Computed values

Task: estimate the optB86b-vdW on r2SCAN geometries result for Nb diffusion by exchange with a vacancy in MoN (space group Pnma) (substituting for Mo, with an Mo vacancy partner, cell setting b < c < a) (remark: not checked against measurements; the perfect host can distort, which makes this less sure).
Answer: solute–vacancy binding enthalpy at 0 K (positive when the pair is bound) 0.17 eV

Q: What does r2SCAN give for La diffusion by exchange with a vacancy in ZrB2 (space group P6/mmm) (Zr-site substitutional–vacancy pair, vacancy also on the Zr site) (remark: not checked against measurements; may not be converged with the cell's size)?
A: The solute–vacancy binding enthalpy at 0 K (positive when the pair is bound) is 0.02 eV.

Q: What does r2SCAN give for Zr diffusion by exchange with a vacancy in W2C (space group P-31m) (W-site substitutional–vacancy pair, vacancy also on the W site) (remark: not checked against measurements)?
A: The solute–vacancy binding enthalpy at 0 K (positive when the pair is bound) is 0.10 eV.

Task: estimate the PBEsol on r2SCAN geometries result for Ni diffusion by exchange with a vacancy in ScAl (space group Pm-3m) (Al-site substitutional–vacancy pair, vacancy also on the Al site) (remark: not checked against measurements).
Answer: solute–vacancy binding enthalpy at 0 K (positive when the pair is bound) 0.22 eV

Q: What does PBEsol on r2SCAN geometries give for Cr migration by the vacancy mechanism in TiB2 (space group P6/mmm) (on Ti's site, paired with a vacancy of Ti) (remark: not checked against measurements; may not be converged with the cell's size)?
A: The solute–vacancy binding enthalpy at 0 K (positive when the pair is bound) is 0.50 eV.

Q: What does PBEsol on r2SCAN geometries give for Mn diffusion by exchange with a vacancy in TiTaN2 (space group I4_1/amd) (ordered compound, not a random alloy, X_N–V_N pair (X = migrating atom)) (remark: not checked against measurements)?
A: The solute–vacancy binding enthalpy at 0 K (positive when the pair is bound) is 0.55 eV.

Q: What does PBEsol on r2SCAN geometries give for Si migration by the vacancy mechanism in Nb4N3 (space group I4/mmm) (on Nb's site, paired with a vacancy of Nb) (remark: not checked against measurements)?
A: The solute–vacancy binding enthalpy at 0 K (positive when the pair is bound) is 0.58 eV.

Task: estimate the RPBE on r2SCAN geometries result for Zr diffusion by exchange with a vacancy in IrAl (space group Pm-3m) (Al-site substitutional–vacancy pair, vacancy also on the Al site) (remark: not checked against measurements).
Answer: solute–vacancy binding enthalpy at 0 K (positive when the pair is bound) 0.12 eV

Task: estimate the optB86b-vdW on r2SCAN geometries result for Zn diffusion by exchange with a vacancy in Ni3Si (space group Pm-3m) (Ni-site substitutional–vacancy pair, vacancy also on the Ni site) (remark: not checked against measurements).
Answer: solute–vacancy binding enthalpy at 0 K (positive when the pair is bound) 0.15 eV

Task: estimate the optB86b-vdW on r2SCAN geometries result for Ga diffusion by exchange with a vacancy in RuAl (space group Pm-3m) (Ru-site substitutional–vacancy pair, vacancy also on the Ru site) (remark: not checked against measurements).
Answer: solute–vacancy binding enthalpy at 0 K (positive when the pair is bound) 0.27 eV

Q: What does RPBE on r2SCAN geometries give for Re diffusion by exchange with a vacancy in NbN (space group P-6m2) (Nb-site substitutional–vacancy pair, vacancy also on the Nb site) (remark: not checked against measurements)?
A: The solute–vacancy binding enthalpy at 0 K (positive when the pair is bound) is 0.13 eV.

Task: estimate the RPBE on r2SCAN geometries result for Pd diffusion by exchange with a vacancy in PtAl2 (space group Fm-3m) (Al-site substitutional–vacancy pair, vacancy also on the Al site) (remark: not checked against measurements).
Answer: solute–vacancy binding enthalpy at 0 K (positive when the pair is bound) 0.54 eV

Task: estimate the optB86b-vdW on r2SCAN geometries result for Li diffusion by exchange with a vacancy in TiSi2 (space group Cmcm) (replacing silicon, paired with a silicon vacancy, with a < c < b) (remark: not checked against measurements).
Answer: solute–vacancy binding enthalpy at 0 K (positive when the pair is bound) -0.18 eV

Task: estimate the RPBE on r2SCAN geometries result for Cr diffusion by exchange with a vacancy in Ni2Si (space group Pnma) (Ni sublattice, paired with V_Ni, lattice parameters b < a < c) (remark: not checked against measurements).
Answer: solute–vacancy binding enthalpy at 0 K (positive when the pair is bound) 0.11 eV

Q: What does optB86b-vdW on r2SCAN geometries give for Ca diffusion by exchange with a vacancy in OsAl (space group Pm-3m) (Al-site substitutional–vacancy pair, vacancy also on the Al site) (remark: not checked against measurements; in the lowest pair an atom of Os has filled the Al vacancy and left its own site empty)?
A: The solute–vacancy binding enthalpy at 0 K (positive when the pair is bound) is 0.72 eV.

Task: estimate the r2SCAN result for Ga diffusion by exchange with a vacancy in Ni2Al3 (space group P-3m1) (Ni-site substitutional–vacancy pair, vacancy also on the Ni site) (remark: not checked against measurements).
Answer: solute–vacancy binding enthalpy at 0 K (positive when the pair is bound) 0.17 eV

Q: What does optB86b-vdW on r2SCAN geometries give for In diffusion by exchange with a vacancy in MoSi2 (space group I4/mmm) (Si-site substitutional–vacancy pair, vacancy also on the Si site) (remark: not checked against measurements; may not be converged with the cell's size)?
A: The solute–vacancy binding enthalpy at 0 K (positive when the pair is bound) is 0.22 eV.

Q: What does optB86b-vdW on r2SCAN geometries give for Os diffusion by exchange with a vacancy in V2N (space group P-31m) (V-site substitutional–vacancy pair, vacancy also on the V site) (remark: not checked against measurements)?
A: The solute–vacancy binding enthalpy at 0 K (positive when the pair is bound) is 0.51 eV.

Task: estimate the RPBE on r2SCAN geometries result for Y diffusion by exchange with a vacancy in RhAl (space group Pm-3m) (Al-site substitutional–vacancy pair, vacancy also on the Al site) (remark: not checked against measurements).
Answer: solute–vacancy binding enthalpy at 0 K (positive when the pair is bound) 0.08 eV

Q: What does optB86b-vdW on r2SCAN geometries give for Si diffusion by exchange with a vacancy in MoP (space group P-6m2) (Mo-site substitutional–vacancy pair, vacancy also on the Mo site) (remark: not checked against measurements; a structure wasn't relaxed in its final electronic state)?
A: The solute–vacancy binding enthalpy at 0 K (positive when the pair is bound) is 0.54 eV.

Task: estimate the PBEsol on r2SCAN geometries result for La diffusion by exchange with a vacancy in Re (space group P6_3/mmc) (Re-site substitutional–vacancy pair, vacancy also on the Re site) (remark: not checked against measurements; may not be converged with the cell's size).
Answer: solute–vacancy binding enthalpy at 0 K (positive when the pair is bound) 1.94 eV

Q: What does optB86b-vdW on r2SCAN geometries give for Ga migration by the vacancy mechanism in Mo3Si (space group Pm-3n) (on Mo's site, paired with a vacancy of Mo) (remark: not checked against measurements)?
A: The solute–vacancy binding enthalpy at 0 K (positive when the pair is bound) is 0.69 eV.

Task: estimate the PBEsol on r2SCAN geometries result for Bi migration by the vacancy mechanism in ZrN (space group Fm-3m) (on Zr's site, paired with a vacancy of Zr) (remark: not checked against measurements).
Answer: solute–vacancy binding enthalpy at 0 K (positive when the pair is bound) 0.31 eV

Q: What does r2SCAN give for Zr migration by the vacancy mechanism in Ta2N (space group P-31m) (on Ta's site, paired with a vacancy of Ta) (remark: not checked against measurements)?
A: The solute–vacancy binding enthalpy at 0 K (positive when the pair is bound) is 0.04 eV.